OH-terminated α-cristobalite SiO2(101) with 4.9 OH nm⁻² as single silanols, reaction B-O-H* + TiCl4 → B-O-TiCl3* + HCl (next cycle's ligand exchange; following O-H* + BCl3 → O-BCl2* + HCl and then O-BCl2* + H2O → O-BCl(OH)* + HCl and then O-BCl(OH)* + H2O → O-B(OH)2* + HCl; the grafted B is bonded to one O of the surface), in-plane supercell area of 1.63 nm² by r²SCAN+rVV10 → highest occupied level of the slab (before the step, relative to vacuum) -8.05 eV, lowest unoccupied level of the slab (before the step, relative to vacuum) -1.42 eV, change in the cell's outward dipole (at the transition state, from the surface before the step) -0.41 e Å